Task: estimate the r2SCAN result for the Th-Sc-Sn compound ThScSn (I4/mmm).
Answer: V/N 28 Å³/atom

Task: estimate the HSE06 result for the potassium nickel selenide K$_{2}$Ni$_{3}$Se$_{4}$ (Fddd).
Answer: calculated minimum direct band gap 1.86 eV